First-principles data

HSE06 ΔSCF on r²SCAN+rVV10 geometries gives a C atom (in C2H6Al; bonded to 3 H and Al; C-Al 1.99 Å) of the adsorbed product of the step O-SiMe3* + Al2Me6 → O-Al2Me5* + SiMe4 (earlier: SiMe3(NMe2) binds at O-H and loses NMe2 as HNMe2) on hydroxylated α-Al2O3(0001) surface with 15.3 bridging OH groups per nm² (surface coverage 0.73 nm⁻²) (remark: not checked against measurements; the product may have lower forms) a core-level C 1s binding-energy shift (relative to C bonded to 3 H and Al in gaseous Al2Me6) of -1.56 eV.
HISS predicts that an O vacancy near the interface of amorphous HfO2 on amorphous InGa3Zn2O8 (2.6 Å into the amorphous InGa3Zn2O8 from interface 2, total charge +2, reaction: H in the O vacancy + H on a nearby anion → the vacancy + H2) (remark: one path at one site in one model; the reactants have a lower arrangement; not checked against measurements) has a forward activation energy of 0.59 eV and an energy change of the reaction (products minus reactants) of 0.34 eV.
ωB97M-V//ωB97X-D3(BJ) predicts that the gas-phase dissociative electron attachment e⁻ + BMe2(OAc) → BMe2 + OAc⁻ (remark: not checked against measurements) has a thermochemical threshold Eth(0 K) of 2.60 eV.
HSE06 at r²SCAN's lattice predicts that the (Vac_N–H_i) defect complex in β-Si3N4 (defect charge +2, Cs point symmetry) has an average H–Si bond length over 2 bonds to the defect H of 1.767 angstrom.
r²SCAN on HSE06 geometries gives the (Vac_O–H_i) defect complex in α-quartz SiO2 (No. 154) (charge 0, spin 1/2, about C1 symmetry, nucleus: O with 2 Si at 1.62 to 1.64 Å, 1.64 Å from the atom with the most spin) (remark: this charge is never the stable one) a ¹⁷O quadrupolar coupling constant CQ of -4.49 MHz and an atomic spin population (Voronoi partitioning) of 0.071 electrons.
PBEsol (partly with r²SCAN force constants) + T-matrix and Boltzmann transport predicts that a Sn_P center in zinc-blende GaP (No. 216) (charge state -1, free-carrier scattering neglected, defect concentration 1 × 10²⁰ cm⁻³) (remark: the same calculation in r2SCAN missed its lab check on dopants that give free carriers; the defect's scattering is probably a little low) has a LTC at 300 K with the defect modelled solely by changes in interatomic force constants of 59.9 W/(m·K).
DFT-r2SCAN predicts that Ta on W's site in amorphous WSi2 (mean over sites) (remark: not checked against measurements; a learned potential made the glass) has an energy of substitution with Ta and W chemical potentials taken from the bulk elements of -0.44 eV.
HSE06 on r²SCAN geometries gives an O atom (neighbours Zn at 1.95 Å (which has 4 O), In at 2.11 Å (5 O), In at 2.15 Å (6 O), In at 2.20 Å (6 O); 2.27 Å from the defect) at an O vacancy holding one H (charge +1; as H on metal; the missing O was bonded to 1 In and 3 Zn; nearest metals Zn at 2.0 Å, Zn at 2.1 Å, Zn at 2.4 Å, In at 2.5 Å and In at 3.0 Å) in a-In–Ga–Zn–O with cation ratio In:Ga:Zn = 3:1:1 (remark: such values missed their lab check; a learned potential made the glass; the sign means little, as η is near 1) a ¹⁷O NMR quadrupolar coupling parameter C_Q of 1.95 MHz and a quadrupole asymmetry parameter η of 0.87.